| formula | symmetry | system | functional | result |
|---|---|---|---|---|
| Hf3ZrCN3 | Pm-3m | - | SOGGA | ΔHf -1.8 eV per atom |
| Cd2Si | Fm-3m | - | DFT-LDA | elastic constant C44 18.77 GPa; polycrystalline Poisson's ratio ν (Hill average) 0.385; polycrystalline longitudinal sound velocity 3.713 km s⁻¹; speed of sound (shear waves, polycrystal) 1.605 km s⁻¹; Debye temperature from elastic constants 196.0 K |
| GeAs2STe3 | R3m | in the GeSb2STe3 lattice | r²SCAN+rVV10 | lowest ω_opt(Γ) (< 0 if imaginary) -82.70 cm⁻¹ |
| MgTiAu2Si2 | P-6m2 | - | GGA-PBEsol | lowest ω_opt(Γ) (< 0 if imaginary) 80.17 cm⁻¹ |